DFT results

rev-vdW-DF2 predicts that a (100) slab of SnP (tin monophosphide) (≈12 Å thick, Sn → Ge substitution at the outermost Sn sites) has a work function of 5.29 eV.
r²SCAN gives the wurtzite aluminium phosphide(101̄0) surface (thickness t = 16.8 Å) an EA of 3.78 eV.
r²SCAN gives Pt-site Mn (Mn_Pt) in orthorhombic Ir₂PtCu₂Al₃ [Cmm2] (substitution level 1/4) a DOS within ~0.4 eV of EF of 0.364 states/eV per atom, a DOS spin polarization near EF of -2.43 %, a total spin magnetic moment of the cell of 4.07 Bohr magnetons and a maximum local spin moment of 3.701 Bohr magnetons.
PBE predicts that a freestanding sheet of MgMnZn₂Cl₈ has an EA of 4.25 eV.